With MS1, we obtain for AgPdEr$_{2}$ [P4/mmm] a N(E) within ~0.2 eV of E$_{F}$ of 2.142 states/eV per atom, a spin polarization near the Fermi level of -70.50 % and a highest spin magnetic moment among all atomic sites of 2.756 Bohr magnetons.
With TM, we obtain for CoB [I41/amd] a N(E) within ~0.2 eV of E$_{F}$ of 0.665 states/eV per atom.
With TM, we obtain for Ir$_{2}$RhTa [P4/mmm] (using the TaRhNi$_{2}$ cell parameters) a N(E) within ~0.2 eV of E$_{F}$ of 0.324 states/eV per atom and an avg. Fermi velocity v$_{F}$ of 7.038 10⁵ m/s.
With WC, we obtain for Ni$_{2}$VSi$_{2}$ [I4/mmm] (using the TaNi$_{2}$Si$_{2}$ cell parameters) a N(E) within ~0.2 eV of E$_{F}$ of 0.656 states/eV per atom, a spin polarization near the Fermi level of -20.98 % and a highest spin magnetic moment among all atomic sites of 0.766 Bohr magnetons.
With AM05, we obtain for Ir$_{5}$Mo [Cmmm] (at a pressure of 16 GPa) a N(E) within ~0.2 eV of E$_{F}$ of 0.702 states/eV per atom.
With LAK, we obtain for AgNiTi [I4mm] a N(E) within ~0.2 eV of E$_{F}$ of 0.363 states/eV per atom and an avg. Fermi velocity v$_{F}$ of 4.271 10⁵ m/s.
With DFT-LDA, we obtain for PtNb$_{2}$Ti [P4$_{2}$/mmc] a N(E) within ~0.2 eV of E$_{F}$ of 0.737 states/eV per atom.
Calculations on IrV [I4$_{1}$/amd] (using the TaIr cell parameters) with r2SCAN+rVV10 yield a N(E) within ~0.2 eV of E$_{F}$ of 0.989 states/eV per atom and an avg. Fermi velocity v$_{F}$ of 2.801 10⁵ m/s.